DFT results

ωB97X-D3(BJ) predicts that gaseous SiF3(OAc) (name: (acetato)trifluorosilane) has a maximum F-Si-O angle of 158 ° and an O–Si–O angle of 52 °.

ωB97X-D3(BJ) predicts that gaseous SiF3(OAc)⁺ (doublet, cation of: (acetato)trifluorosilane) has a maximum F-Si-O angle of 148 ° and an O–Si–O angle of 45 °.